Crystal & System & Functional & Remark & Unrelaxed binding energy of SiF (cost of removal as a neutral unit, all atoms fixed) [eV] \\
\hline
clean Si(100)-p(2×2) buckled-dimer surface after addition of 0.8 HF per nm² & recoil ejection of SiF from the surface, kick along the outward normal to the group SiF as a whole, which has 3 Si-Si bonds to the surface and whose Si lies 1.49 Å below the highest atom, 1.18 nm² cell at 0 K & RPBE on r²SCAN geometries & the same calculation in r2SCAN missed its lab check on differences between elements' cohesive energies & 5.41 \\